## cobalt disilicide, close-packed B-type step (triangular microfacet) on the (111) surface, structure: fluorite (C1), reconstruction: none, terrace termination: full Si-Co-Si layer, step height: one layer, vicinal surface: (110), terrace width: 4.3 Å, edge termination: third lowest in PBEsol energy at mid-range μ, least coordinated atom: Co (CN 4), Si deficiency relative to bulk and terraces: 1 per period
LDA on rescaled PBEsol geometries results
remark: such dipoles came out smaller than the few measured ones
step dipole moment per repeat unit (positive when it reduces the work function): 0.311 D

## molybdenum disilicide, ledge along [1-11] on the (110)-oriented surface, C11b structure, unreconstructed, one layer high, from the vicinal (4 3 -1) surface with terraces 13.7 Å wide, second lowest-energy edge termination in PBEsol at midway chemical potentials, whose least coordinated atom is Si with 5 neighbours, with 1 more Si atom per period than the crystal and its terraces would have
LDA on rescaled PBEsol geometries results
remark: such dipoles came out smaller than the few measured ones
step dipole moment per repeat unit (positive when it reduces the work function): -0.512 D

## cubic iridium in Fm-3m, ledge along [010] on the (100)-oriented surface, non-reconstructed (301) vicinal slab, 1 ML step height, 5.8 Å terrace width
r2SCAN+rVV10 on rescaled PBEsol geometries results
remark: such dipoles came out smaller than the few measured ones
step dipole moment per repeat unit (positive when it reduces the work function): 0.290 D

## nickel disilicide, close-packed B-type step (triangular microfacet) on the (111) surface, fluorite structure, unreconstructed, terrace ending in a whole Si-Ni-Si layer, one layer high, from the vicinal (553) surface with terraces 14.3 Å wide, third lowest-energy edge termination in PBEsol at midway chemical potentials, whose least coordinated atom is Si with 4 neighbours, with 1 more Si atom per period than the crystal and its terraces would have
DFT-PBEsol results
remark: rough, as it depends on the slab's thickness; such dipoles came out smaller than the few measured ones
step dipole moment per repeat unit (positive when it reduces the work function): -0.356 D

## NiAl in Pm-3m, step along [011] on the Al-ended (100) surface, unreconstructed, one layer high, from the vicinal (3 -1 1) surface with terraces 6.1 Å wide, second lowest-energy edge termination in PBEsol at midway chemical potentials, whose least coordinated atom is Al with 6 neighbours, stoichiometric
DFT-PBEsol results
remark: rough, as it depends on the slab's thickness; such dipoles came out smaller than the few measured ones
step dipole moment per repeat unit (positive when it reduces the work function): 0.056 D

## scandium trialuminide, A-type step on the (111) surface, L12 structure, unreconstructed, one layer high, from the vicinal (223) surface with terraces 11.6 Å wide, lowest-energy edge termination in PBEsol at midway chemical potentials, whose least coordinated atom is Sc with 7 neighbours, with 0.33 more Sc atoms per period than the crystal and its terraces would have
r2SCAN+rVV10 on rescaled PBEsol geometries results
remark: such dipoles came out smaller than the few measured ones
step dipole moment per repeat unit (positive when it reduces the work function): 0.548 D

## cubic molybdenum in Im-3m, ledge along [1-11] on the (110)-oriented surface, non-reconstructed (3 2 -1) vicinal slab, 1 ML step height, 6.4 Å terrace width
r2SCAN+rVV10 on rescaled PBEsol geometries results
remark: such dipoles came out smaller than the few measured ones
step dipole moment per repeat unit (positive when it reduces the work function): 0.194 D

## RuAl in Pm-3m, step along [010] on the Al-ended (100) surface, unreconstructed, one layer high, from the vicinal (301) surface with terraces 8.9 Å wide, second lowest-energy edge termination in PBEsol at midway chemical potentials, whose least coordinated atom is Al with 8 neighbours, with 0.5 fewer Al atoms per period than the crystal and its terraces would have
LDA on rescaled PBEsol geometries results
remark: such dipoles came out smaller than the few measured ones
step dipole moment per repeat unit (positive when it reduces the work function): -0.631 D

## cubic aluminum in Fm-3m, ledge along [010] on the (100)-oriented surface, non-reconstructed (701) vicinal slab, 1 ML step height, 14.1 Å terrace width
RPBE on rescaled PBEsol geometries results
remark: such dipoles came out smaller than the few measured ones
step dipole moment per repeat unit (positive when it reduces the work function): 0.083 D

## cubic copper in Fm-3m, ledge along [1-10] on the (110)-oriented surface, non-reconstructed (7 7 -1) vicinal slab, 1 ML step height, 12.5 Å terrace width
RPBE on rescaled PBEsol geometries results
remark: rough, as it depends on the slab's thickness; such dipoles came out smaller than the few measured ones
step dipole moment per repeat unit (positive when it reduces the work function): -0.028 D

## hexagonal ruthenium metal in P63/mmc, ledge along [0001] on the (10-10)-oriented surface, (2-1-10) vicinal slab, no reconstruction, step height 1 layer, terrace width 4.0 Å, short first interlayer spacing on the terrace, lowest-energy step-edge termination (PBEsol), minimum coordination number 7 at Ru
RPBE on rescaled PBEsol geometries results
remark: such dipoles came out smaller than the few measured ones
step dipole moment per repeat unit (positive when it reduces the work function): 0.193 D